{"formula": "Mo2NSn", "sg": "R3m", "xc": "DFT (PBEsol)", "calculated Eg [eV]": 0.00}